DFT-r2SCAN run on Cu3GeO4 (Pmn2_1, #31) finished: magnetisation = 0.13 T, spin polarisation at Fermi level = -100 %